Computed values

ZnV4GaC2 (P-6m2), keeping the MgV4GaC2 lattice by N12 => mean density of states in a window of roughly ±0.2 eV centred on EF 0.542 states/eV per atom
MoPt3 (Pm-3m) by r2SCAN meta-GGA (remark: without LO-TO splitting) => highest Γ-point phonon frequency 170 cm-1